gas-phase reaction SiCl3(CH2CH2CH3) + Si(OCH3)(OSiH3)3 → SiCl2(OCH3)(CH2CH2CH3) + SiCl(OSiH3)3, second reactant: a molecular model of a methoxy group; surface modeled: silica / ωB97X-D3(BJ) / ΔS‡ (298 K, 1 bar, singlet path, vs. separated reactants): -260.5 J/(mol K) / change in zero-point energy on going from the free reactants to the singlet transition state: 10.5 kJ mol⁻¹
SiH(CH2)(CH3)2 + H2O abstraction channel of the gas-phase SiH(CH3)3 + OH reaction / ωB97X-D3(BJ) / entropy of activation at 298 K and 1 bar (doublet pathway, from separated reactants): -120.1 J/(mol K) / zero-point energy correction to the activation enthalpy from separated reactants (doublet pathway): -5.3 kJ mol⁻¹
the gas-phase silylation NiCl2 + SiH4 → Ni(SiH3)Cl + HCl / ωB97X-D3(BJ) / triplet-path activation entropy from the free reactants (298 K, 1 bar): -107.0 J/(mol K) / zero-point correction to the triplet barrier height measured from the separated reactants: -5.4 kJ mol⁻¹
the gas-phase ligand exchange SiH2Cl2 + AlCl3 → SiHCl3 + AlHCl2 / ωB97X-D3(BJ) / ΔS‡ (298 K, 1 bar, singlet path, vs. separated reactants): -169.4 J/(mol K) / change in zero-point energy on going from the free reactants to the singlet transition state: 2.8 kJ mol⁻¹
the gas-phase protolysis Al(CH3)2Cl + CH3OH → Al(CH3O)(CH3)Cl + CH4 / ωB97X-D3(BJ) / ΔS‡ (298 K, 1 bar, singlet path, vs. separated reactants): -166.6 J/(mol K) / change in zero-point energy on going from the free reactants to the singlet transition state: -2.9 kJ mol⁻¹
gas-phase reaction Si(CH3)2(N(CH3)2)2 + Si(OCH3)(OSiH3)3 → Si(CH3)2(OCH3)(N(CH3)2) + Si(OSiH3)3(N(CH3)2), second reactant: a molecular model of a methoxy group; surface modeled: silica / ωB97X-D3(BJ) / ΔS‡ (298 K, 1 bar, singlet path, vs. separated reactants): -294.5 J/(mol K) / change in zero-point energy on going from the free reactants to the singlet transition state: 17.4 kJ mol⁻¹
SiH2Cl2 + H2O2 → SiH2ClOOH + HCl (gas-phase protonolysis) / ωB97X-D3(BJ) / ΔS‡ (298 K, 1 bar, singlet path, vs. separated reactants): -162.2 J/(mol K) / change in zero-point energy on going from the free reactants to the singlet transition state: -3.8 kJ mol⁻¹
the gas-phase abstraction In(CH3)3 + OH → In(CH2)(CH3)2 + H2O / ωB97X-D3(BJ) / entropy of activation at 298 K and 1 bar (doublet pathway, from separated reactants): -144.9 J/(mol K) / zero-point energy correction to the activation enthalpy from separated reactants (doublet pathway): -2.3 kJ mol⁻¹
silyl-transfer reaction Al(CH3)2Cl + Si2H6 → Al(SiH3)(CH3)2 + SiH3Cl in the gas phase / ωB97X-D3(BJ) / ΔS‡ (298 K, 1 bar, singlet path, vs. separated reactants): -171.5 J/(mol K) / change in zero-point energy on going from the free reactants to the singlet transition state: 7.0 kJ mol⁻¹
the gas-phase oxidative addition CoCp(CO) + HCl → CoHCpCl(CO) / ωB97X-D3(BJ) / triplet-path activation entropy from the free reactants (298 K, 1 bar): -130.6 J/(mol K) / zero-point correction to the triplet barrier height measured from the separated reactants: -1.1 kJ mol⁻¹
SiHCl3 + (CH3)2NNH2 → SiHCl2NHN(CH3)2 + HCl (gas-phase protonolysis) / ωB97X-D3(BJ) / ΔS‡ (298 K, 1 bar, singlet path, vs. separated reactants): -179.7 J/(mol K) / change in zero-point energy on going from the free reactants to the singlet transition state: 1.1 kJ mol⁻¹
gas-phase reaction Ru(tmm)(CO)2 + Si(CH3)(OSiH3)3 → Ru(Si(OSiH3)3)(CH3)(tmm)(CO)2, second reactant: a molecular model of a methyl; surface modeled: a low-k organosilicate; tmm: trimethylenemethane / ωB97X-D3(BJ) / ΔS‡ (298 K, 1 bar, singlet path, vs. separated reactants): -222.3 J/(mol K) / change in zero-point energy on going from the free reactants to the singlet transition state: 6.6 kJ mol⁻¹
the gas-phase oxidative addition Ru(CH2CHCHCH2)(CO)2 + NH3 → RuH(CH2CHCHCH2)(NH2)(CO)2 / ωB97X-D3(BJ) / ΔS‡ (298 K, 1 bar, singlet path, vs. separated reactants): -154.6 J/(mol K) / change in zero-point energy on going from the free reactants to the singlet transition state: -2.2 kJ mol⁻¹
the gas-phase reaction Ru(C2H5)Cp(CO)2 + SiH3OH → Ru(OSiH3)Cp(CO)2 + C2H6, second reactant: a molecular model of a lone silanol, in its smallest model; surface modeled: silica / ωB97X-D3(BJ) / ΔS‡ (298 K, 1 bar, singlet path, vs. separated reactants): -169.6 J/(mol K) / change in zero-point energy on going from the free reactants to the singlet transition state: -9.3 kJ mol⁻¹
Rh(CO)4 + CH4 abstraction channel of the gas-phase RhH(CO)4 + CH3 reaction / ωB97X-D3(BJ) / entropy of activation at 298 K and 1 bar (doublet pathway, from separated reactants): -115.7 J/(mol K) / zero-point energy correction to the activation enthalpy from separated reactants (doublet pathway): 3.6 kJ mol⁻¹
gas-phase ligand exchange via proton transfer TiI4 + (CH3)3CNH2 → Ti((CH3)3CNH)I3 + HI / ωB97X-D3(BJ) / ΔS‡ (298 K, 1 bar, singlet path, vs. separated reactants): -164.2 J/(mol K) / change in zero-point energy on going from the free reactants to the singlet transition state: -13.8 kJ mol⁻¹